DFT results

* ordered Mg0.5Zn0.5O(110) surface (P4/mmm, No. 123), thickness t = 10.6 Å: DFT-PBEsol ionization energy 4.57 eV